DFT results

When Si on As's site with added H near the interface of Al2O3 on As-terminated In0.5Ga0.5As(001) (3.8 Å below the upper Al₂O₃/As-terminated In₀.₅Ga₀.₅As(001) interface (interface 1), in the In₀.₅Ga₀.₅As) is calculated with HISS (remark: one site in one model; shallow levels aren't counted), the thermodynamically stable charge state for all Fermi levels in the In₀.₅Ga₀.₅As gap is 0.00 e.